DFT results

hybrid DFT (HSE06) gives La3Cu(100) (Pnma) (10.5 Å thin film) a density of states within about 0.2 eV of the Fermi level of 0.976 states/eV per atom.